First-principles data

HSE12 gives Ag2ZnSe4 in I4_1/a (in the unit cell of Ag2CdSe4) an electronic density of states near the Fermi level (within about 0.4 eV) of 0.170 states/eV per atom.